DFT results

Calculations on a surface Zn atom (bonded to 3 O, and to N of the adsorbate; 1.6 Å below the adsorbate-free surface's top heavy atom) beside reacted Ti(NMe2)4 (split into C6H18N3Ti (on O and Zn) and C2H6N (on Ga)) on clean surface of InGaZnO₄ in the amorphous phase (coverage = 0.86/nm2) with PBEsol ΔSCF on r2SCAN+rVV10 geometries (remark: its lab check passed, but had no case like this; one small patch, and a learned potential made the glass; its calibration, in a metal, may not carry over; other products may be lower) yield a Zn 2p3/2 BE (vs. E_vac of the adsorbate-free surface, one-point calibration to experiment) of 1026.95 eV.